Computed values

Task: estimate the PET-OMat-S (machine-learned potential) result for Ni2TiAs2 (P-3m1, #164).
Answer: second-order elastic constant C44 35.30 GPa, Hill-averaged Poisson ratio 0.362, isotropic aggregate VP 5.214 km s⁻¹, polycrystalline shear wave velocity 2.426 km s⁻¹ and Debye temperature from elastic wave velocities 328.2 K

Task: estimate the PBEsol+DMFT result for Pt3Mo (Pm-3m, #221).
Answer: calculated bandgap 0.00 eV